Calculated properties

## ZnHfN2 [I41/amd]
PET-OMat-S (machine-learned potential) results
elastic modulus C44: 103.0 GPa
Voigt-Reuss-Hill Poisson ratio ν_VRH: 0.285
polycrystalline longitudinal sound velocity: 5.547 km s⁻¹
vt (polycrystal): 3.040 km s⁻¹
Debye temperature ΘD from the average sound velocity: 445.8 K

## ZrCuAg2 intermetallic [I-4m2, tetragonal]
r2SCAN+SOC results
volume: 17.0 Å³ per atom